Formula & Symmetry & System & Functional & Remark & Result \\
\hline
gaseous RhO⁻ & - & triplet, anion of: rhodium monoxide & ωB97X-D3(BJ) & - & zero-point energy 0.052 eV; harmonic wavenumber 834 cm-1 \\
amorphous In-Ga mixed oxide with a molar In-to-Ga ratio of 3:1 & - & O atom (of a hydroxyl; neighbours In at 2.21 Å (which has 6 O), In at 2.25 Å (6 O), In at 2.41 Å (7 O); H at 0.973 Å; 0.97 Å from the defect) at interstitial H (charge +1; as a hydroxyl; nearest metals In at 2.7 Å, In at 2.8 Å, In at 2.8 Å, Ga at 3.0 Å and In at 3.2 Å) & HSE06 ΔSCF on r²SCAN geometries & a learned potential made the glass; includes a lasting rearrangement of the glass; without the cell's charged background, about 0.2 eV higher per unit of positive charge & core-level O 1s binding-energy shift (relative to its element's mean in the defect-free film) 1.44 eV \\
hydrogen adatom on free-standing single-layer phosphorene & - & - & r²SCAN+rVV10 & - & most stable charge with Fermi level in mid gap 0.00 e \\
HF adsorbed on Rh(111) precovered with 13.9 F per nm² & - & 1.01 nm² cell & RPBE//rev-vdW-DF2 & the same calculation in rev-vdW-DF2 missed its lab check on clean surfaces; an adsorbed state may be short-lived & adsorption energy (negative if bound) 0.88 eV; change in adsorption energy from the clean surface (positive if weaker) 0.93 eV \\
θ-Al2O3 & C2/m & Mg on Al's site next to interstitial H, in its lowest form at each charge & HSEsol & not checked against measurements & relaxation volume (charge 0) 6.5 Å³; slope of the formation energy with tensile biaxial strain in the (001) plane (charge 0) -165 meV/%; slope of the formation energy with tensile strain under uniaxial stress along [100] (charge 0) -64 meV/% \\
HNEtMe adsorbed on bare CoSi2(111), ending in a Si-Co-Si trilayer & - & coverage 0.91 per nm², intact & rev-vdW-DF2 & - & shortest bond from adsorbate N to surface Si 1.99 Å \\
C54-titanium disilicide & - & He interstitial defect, in the lowest form on its migration path & RPBE & a rival form or path lies close; not checked against measurements & relaxation volume 11.9 Å³ \\
Ca2LiSi3 & Pnnm & r2SCAN structure, axes c < a < b & LAK & - & product ρλ of resistivity and mean free path (constant mean free path, along a) 69.8 ×10⁻¹⁶ Ω m²; product ρλ of resistivity and mean free path (constant mean free path, along b) 798 ×10⁻¹⁶ Ω m²; product ρλ of resistivity and mean free path (constant mean free path, along c) 18.8 ×10⁻¹⁶ Ω m²; product ρλ of resistivity and mean free path (constant mean free path, from the conductivity's mean over directions) 43.6 ×10⁻¹⁶ Ω m² \\
hydrogen-passivated germanium (111) surface & - & reaction SnCl4(g) + H* → SnCl3* + HCl(g) (exchange with a surface group; the two bonds swap partners) at a surface Ge atom, 1.25 nm² cell & r²SCAN+rVV10 & not checked against measurements; a lower path may exist & activation barrier (from the adsorbed state) 1.49 eV; transition-state energy (relative to the separated reactants) 1.16 eV; reverse barrier (from the adsorbed products) 1.86 eV; overall barrier (largest rise from any state to a later one, desorption included) 1.49 eV \\
the reaction H2* → 2 H* on Mo(110) precovered with 7.1 F per nm² & - & 1.12 nm² cell & rev-vdW-DF2 & the saddle has no imaginary mode on a rigid slab; the saddle is mainly another motion than the bond's breaking & H-H distance in the transition state (breaking bond) 0.83 Å; net Bader charge on the adsorbate in the transition state -0.05 e; zero-point correction to the forward barrier -0.01 eV \\
monoclinic (P21/c) HfO2 with Ca on 6.25% of the cation sites and compensating vacancies on 3.12% of the O sites & - & stress-free, one quasi-random Hf30Ca2O62 cell & HSE06 & not checked against measurements & mean optical permittivity 4.15 \\
[Hf(NH2O)(OH)3(H2O)2] in water & - & distorted pentagonal bipyramidal, singlet, ligand bound by 1 O on N and 1 amine N; ligand, in any protonation state: hydroxylamine & ωB97M-V/SMD//B3LYP-D4 with no outer waters & - & intrinsic atomic orbital charge on Hf 1.65 e; intrinsic atomic orbital charge on the NH2O ligand -0.38 e; mean intrinsic atomic orbital charge per water ligand 0.17 e; mean intrinsic atomic orbital charge per hydroxide ligand -0.54 e; intrinsic atomic orbital charge on the most positive H 0.435 e \\